First-principles data

cubic As1 In1 (F-43m, #216) (under uniaxial compression along [110], all other stress components relaxed) was studied in GGA-PBEsol (remark: not checked against measurements; in r2SCAN an instability sets in before the peak), where its compressive σ_ideal (Cauchy stress, first peak) equals 13.2 GPa and its compressive engineering strain at peak stress equals 16.6 %.
Within HSE06 on r2SCAN geometries, hexagonal O1 Zn1 (P63mc, #186) (WZ, [0001] compression, other σij = 0) (remark: not checked against measurements) is found to have a compressive σ_ideal (est. at r2SCAN ε_peak) of 8.27 GPa.